Calculated properties

* perovskite SrTiO3 with 1 Ti replaced by Ga and 1 O by F in a supercell of 8 formula units, minimum-energy configuration among those sampled, fully optimized, Pm symmetry, a ≤ b ≤ c in pseudocubic notation, monodomain, clamped-cell response at 0 K: PBEsol (remark: the same calculation in r2SCAN+rVV10 missed its lab check; a very soft mode makes the permittivity uncertain along one axis; the cell is polar, so this may be a frozen ferroelectric's response; its symmetry isn't settled; omits the quantum motion that keeps real SrTiO3 non-polar) mean static permittivity 235, static permittivity along a 287, static permittivity along b 332, static permittivity along c 85.3
* polar orthorhombic (Pca21) ZrO2 with Ba on 3.12% of the cation sites and compensating vacancies on 1.56% of the O sites, (001) film at +1% biaxial strain, one quasi-random Zr31BaO63 cell: PBEsol (remark: not checked against measurements) mean static permittivity (at fixed strain) 28.0, static permittivity normal to the film (at fixed strain) 29.5, mean optical permittivity 5.48, static permittivity along the long axis a (at fixed strain) 24.1, static permittivity along b (at fixed strain) 30.4, static permittivity along the polar axis c (at fixed strain) 29.5
* Si-doped tetragonal HfO2 (P42/nmc, 12.5% cation substitution) with dopants sequentially filling adjacent cation planes perpendicular to the a axis of the polar phase, fully relaxed Hf28Si4O64 supercell: HSE06 (remark: the same calculation in r2SCAN+rVV10 missed its lab check; the tetragonal cell is distorted, and is tetragonal only on average) mean static permittivity (at fixed strain) 29.9, lowest principal static permittivity (at fixed strain) 18.0, middle principal static permittivity (at fixed strain) 34.1, highest principal static permittivity (at fixed strain) 37.6
* Ni-substituted m-phase ZrO2 (P21/c) with a Ni cation fraction of 6.25% and a compensating O-vacancy fraction of 3.12%, no applied stress, one SQS realization with cell contents Zr30Ni2O62: r²SCAN mean static permittivity (at fixed strain) 19.3, lowest principal static permittivity (at fixed strain) 16.2, middle principal static permittivity (at fixed strain) 20.1, highest principal static permittivity (at fixed strain) 21.4
* In-substituted m-phase HfO2 (P21/c) with an In cation fraction of 12.5% and a compensating O-vacancy fraction of 3.12%, no applied stress, one SQS realization with cell contents Hf28In4O62: PBEsol mean static permittivity (at fixed strain) 17.6, lowest principal static permittivity (at fixed strain) 15.1, middle principal static permittivity (at fixed strain) 17.9, highest principal static permittivity (at fixed strain) 19.8
* P42/nmc tetragonal Hf0.5Zr0.5O2, Ga on 12.5% of cation sites, compensating O vacancies on 3.12% of O sites, epitaxially strained to the (001) plane of the polar phase at 0% biaxial strain, in its own lowest-energy orientation, single Hf14Zr14Ga4O62 SQS: r2SCAN+rVV10 (remark: this method missed its lab check; the tetragonal cell is distorted, and is tetragonal only on average) mean static permittivity (at fixed strain) 27.1, static permittivity normal to the film (at fixed strain, with its fourfold axis in the film's plane) 27.9, lowest principal static permittivity (at fixed strain) 20.1, middle principal static permittivity (at fixed strain) 27.9, highest principal static permittivity (at fixed strain) 33.4
* Ge-doped Pca21 ZrO2, 12.5% of cation sites, with (100)-layered dopants occupying adjacent cation planes in sequence, fully relaxed Zr28Ge4O64 supercell: LDA mean static permittivity (at fixed strain) 24.8, static permittivity along the long axis a (at fixed strain) 20.5, static permittivity along b (at fixed strain) 25.9, static permittivity along the polar axis c (at fixed strain) 28.1
* tetragonal (P42/nmc) ZrO2 with Ga on 12.5% of the cation sites and Ta on 12.5% of the cation sites, stress-free, one quasi-random Zr24Ga4Ta4O64 cell: LDA (remark: the same calculation in r2SCAN+rVV10 missed its lab check; the tetragonal cell is distorted, and is tetragonal only on average) mean static permittivity (at fixed strain) 36.8, lowest principal static permittivity (at fixed strain) 19.1, middle principal static permittivity (at fixed strain) 42.6, highest principal static permittivity (at fixed strain) 48.7